Simulation summary

Task: estimate the PET-MAD-S 1.6 (machine-learned potential) result for Sr2HfTiO6 (space group Pmm2) (+3% shear strain between [010] and [100]).
Answer: energy difference ΔE with respect to the unstrained lattice 3.398 meV per atom and τ 2.787 GPa